Simulation summary

| crystal | symmetry | theory | V/N [Å3/atom] |
|---|---|---|---|
| Zn3S2Se | P6_3mc | r²SCAN | 20.6 |
| zirconium tetrabromide | P2/c | r2SCAN+D3(BJ) | 32.5 |
| ordered WS1.5Te0.5 | P3m1 | PBE+D3(BJ) | 18.9 |
| AgAuTcCl6 | R3 | LDA | 20.5 |